DFT results

Within PW91, CoCuGaSb [Pmc21] (+1% biaxial strain in the (001) plane) is found to have a density of states within about 0.2 eV of the Fermi energy of 0.348 states/eV per atom.
Within DFT-PBE, silicon carbide (SiC) [P3m1] is found to have a structural energy difference relative to the P63mc form of 0.98 meV atom⁻¹.